| Crystal | Case | Theory | Remark | Result |
|---|---|---|---|---|
| a 5-layer stack of WSe2 in AbA BcB AbA BcB AbA stacking | sites lettered from the bottom, anions in capitals | HSE06 on r²SCAN+rVV10 geometries | not checked against measurements | difference in mean electrostatic potential at the atomic sites (layer 2 minus layer 1, counted from the bottom) -36.0 mV; difference in mean electrostatic potential at the atomic sites (layer 3 minus layer 2, counted from the bottom) 44.2 mV; difference in mean electrostatic potential at the atomic sites (layer 4 minus layer 3, counted from the bottom) -44.2 mV; difference in mean electrostatic potential at the atomic sites (layer 5 minus layer 4, counted from the bottom) 36.0 mV |
| 5-layer stack of BN in Ab Ca Bc Ca Ac stacking | anion positions in capital letters, lowest atomic plane first | optB86b-vdW | not checked against measurements | difference in mean electrostatic potential at the atomic sites (layer 2 minus layer 1, counted from the bottom) -118.0 mV; difference in mean electrostatic potential at the atomic sites (layer 3 minus layer 2, counted from the bottom) -139.5 mV; difference in mean electrostatic potential at the atomic sites (layer 4 minus layer 3, counted from the bottom) 137.4 mV; difference in mean electrostatic potential at the atomic sites (layer 5 minus layer 4, counted from the bottom) -19.1 mV |
| WS2 multilayer (N = 4) with the atomic-plane sequence AbA CaC AbA BcB | anion positions in capital letters, lowest atomic plane first | optB86b-vdW | not checked against measurements | difference in mean electrostatic potential at the atomic sites (layer 2 minus layer 1, counted from the bottom) 63.9 mV; difference in mean electrostatic potential at the atomic sites (layer 3 minus layer 2, counted from the bottom) -57.4 mV; difference in mean electrostatic potential at the atomic sites (layer 4 minus layer 3, counted from the bottom) -64.4 mV |
| 5-layer stack of MoS2 in AbA BcB CaC AcA CbC stacking | anion positions in capital letters, lowest atomic plane first | rev-vdW-DF2 with spin-orbit coupling | not checked against measurements | difference in mean electrostatic potential at the atomic sites (layer 2 minus layer 1, counted from the bottom) -52.8 mV; difference in mean electrostatic potential at the atomic sites (layer 3 minus layer 2, counted from the bottom) -63.1 mV; difference in mean electrostatic potential at the atomic sites (layer 4 minus layer 3, counted from the bottom) -1.4 mV; difference in mean electrostatic potential at the atomic sites (layer 5 minus layer 4, counted from the bottom) -69.7 mV |